We ran rev-vdW-DF2 on the sublimation Ga2(C4H7O3)2(Me)4(s) → Ga2(C4H7O3)2(Me)4(g) (C4H7O3 has SMILES COC(=O)C(C)[O-]) (molecular solid crystallizing in P21/c, primitive cell containing 2 formula units) (remark: this method missed its lab check on differences between like compounds; this functional's sublimation energies depend on the pseudopotentials) and found that its static sublimation energy without vibrational contributions is 140.6 kJ mol⁻¹, its enthalpy change on sublimation at 298 K is 133.9 kJ mol⁻¹, its energy cost of breaking up the lattice into free molecules without geometry relaxation is 145.3 kJ mol⁻¹ and its molecular relaxation energy (gas-phase minimum minus isolated molecule at its crystal geometry) is -4.8 kJ mol⁻¹.
We ran LAK on r²SCAN geometries on an O atom (bonded to 2 Ga and 1 Zn; 2.28 Å from the defect) at an O vacancy holding one H (charge -1; as H on metal; the missing O was bonded to 2 Ga and 1 Zn; nearest metals Zn at 1.4 Å, Ga at 1.4 Å, Ga at 2.0 Å, Zn at 3.4 Å and Zn at 3.7 Å) in a-InGaZnO4 (cooling rate 3 K/ps) (remark: such values missed their lab check; a learned potential made the glass; it may ionize in a larger cell; metals trap two of the electrons, and in HSE06 such forms are almost never as stable as charge +1) and found that its ¹⁷O quadrupole coupling constant (C_Q) is -6.12 MHz.
We ran RPBE ΔSCF on r²SCAN+rVV10 geometries on a Cl atom (bonded to Al) of intact adsorbed AlCl3 on clean (110) surface of RuAl (coverage 1.00 × 10¹⁴ cm⁻²) (remark: its lab check passed, but had no case like this; at best metastable, as a reacted form is lower) and found that its Fermi-referenced Cl 2p3/2 XPS binding energy calibrated to a single measured peak is 198.55 eV.
When the POI + O⁻ channel of DEA to gaseous PO2I is calculated with CCSD(T)//ωB97X-D3(BJ) (remark: not checked against measurements), the 0 K thermochemical threshold energy is 3.60 eV.